First-principles data

crystal & system & functional & remark & result \\
\hline
a-InGaZnO$_{4}$ (cooling rate 3 K/ps) & Ga atom (bonded to 4 O at 1.84 to 1.92 Å), defect-free, quenched sample 6 & r²SCAN & such values missed their lab check; a learned potential made the glass & quadrupole interaction constant C_Q of the ⁷¹Ga nucleus 11.5 MHz; EFG asymmetry parameter η 0.63 \\
amorphous oxide with a metal composition of In:Ga:Zn = 2:1:2 & Ga atom (bonded to 5 O; 3.65 Å from the defect) at an O vacancy holding two H (charge 0; as two H on metals; the missing O was bonded to 2 In and 1 Zn; nearest metals Zn at 2.0 Å, In at 2.1 Å, Zn at 2.9 Å, In at 3.1 Å and Zn at 3.4 Å) & HSE06 on r2SCAN geometries & such values missed their lab check; a learned potential made the glass; includes a lasting rearrangement of the glass & quadrupole interaction constant C_Q of the ⁷¹Ga nucleus -14.7 MHz \\